| formula | symmetry | functional | E_f [eV per atom] |
|---|---|---|---|
| Hf₃GeSn₂ | P6̄m2, #187 | rev-vdW-DF2 | -0.20 |